r2SCAN+rVV10 gives CdErCsSe3 (Cmcm) an energy separation ΔE to the next valence band of 0.02 eV.